DFT results

beta-Si3N4 in P63/m, Y on Si's site, charge -2, spin 1/2, about Cs symmetry; DD-PBE0 on HSE06 geometries (remark: this charge is never the stable one); net spin on all the N atoms: 0.32 electrons; net spin on all the Si atoms: 0.45 electrons; net spin on all the Y atoms: 0.24 electrons
sinoite (disilicon dinitride oxide), vacancy on the N sublattice (V_N), charge -2, spin 1/2, about C1 symmetry; DD-PBE0 on HSE06 geometries; net spin on all the N atoms: 0.21 electrons; net spin on all the O atoms: 0.11 electrons; net spin on all the Si atoms: 0.68 electrons